GaP (F-43m) at a substitutional Be doping level of 7.7×10²⁰ cm⁻³ (Ga-site dopant fraction x = 3.12%), periodically repeated neutral dopants, lattice constants fixed at the undoped r2SCAN values, no SOC | TASK on r2SCAN geometries (remark: the same calculation in HSE06 missed its lab check) | hole optical mass: 0.442 mₑ | unscreened free-carrier plasma energy: 1.55 eV
ZnTe (F-43m) at a substitutional Na doping level of 5.6×10²⁰ cm⁻³ (Zn-site dopant fraction x = 3.12%), without spin-orbit coupling, r2SCAN+rVV10 cell size and shape kept as before doping, periodically spaced neutral dopants | LAK on r2SCAN geometries (remark: not checked against measurements) | cell volume times rms matrix element of the dopant potential between valence states separated by 0.52 Å⁻¹ and lying 0.21 eV from the band edge: 62 eV Å³